Calculated properties

Nb4Ir4Ga2BiSb (I-4), +6.75% shear strain between [110] and [001] by PBEsol => hole conductivity effective mass (directional harmonic mean) 0.499 m_0, energy difference ΔE with respect to the unstrained lattice 20.83 meV/atom, shear component of the stress tensor 5.184 GPa